Calculated properties

formula & space group & case & functional & surface energy [J/m²] \\
\hline
Nb2W3 & Fmmm & (010) surface, 4.5 Å film & PET-MAD-S 1.6 (machine-learned potential) & 2.94 \\